{"compound": "O vacancy in the interfacial region of orthorhombic HfO2(100) on amorphous SiO2", "system": "site in the amorphous SiO2 film, 5.7 Å off interface 1, CN = 2 (Si)", "method": "r2SCAN", "remark": "one site in one model; a metastable level in HSE06; includes a wider rearrangement of the stack; not converged with the cell's size; the same calculation in HSE06 missed its lab check", "(0/-1) charge transition level above the VBM of orthorhombic HfO2 [eV]": 4.66, "(-1/-2) charge transition level above the VBM of orthorhombic HfO2 [eV]": 4.19}